Calculated properties

compound  symmetry  case  functional  largest eigenvalue of κ_lat (r2SCAN, phonon BTE, T = 300 K) [W/m·K]  isotopically pure average lattice thermal conductivity at 300 K (r2SCAN, BTE) [W/m·K]  four-phonon scattering fraction for heat-carrying modes at 300 K from the Boltzmann transport equation with r2SCAN [%]  Λ_50 at 300 K (phonon BTE, r2SCAN) [nm]  κ_L along a at 300 K (BTE, r2SCAN) [W/m·K]  κ_L along b at 300 K (r2SCAN, phonon BTE) [W/m·K]
ZnIn2SnP4  I-4  temperature: 300  r2SCAN+rVV10  41.77  43.21  20.9  535.6  41.77  41.77